First-principles data

Crystal & Space group & Functional & Mean density of states in a window of roughly ±0.2 eV centred on E$_{F}$ [states/eV per atom] \\
\hline
Cd1 Pb1 Se2 & P$\bar{6}$m2, No. 187 & revTPSS & 0.298 \\